GaSnBi intermetallic (space group No. 107), (100) biaxial strain, ε = -0.5% by rev-vdW-DF2 => density of states N(E) averaged over approximately E_F ± 0.2 eV 0.514 states/eV per atom, average Fermi velocity 10.68 10⁵ m/s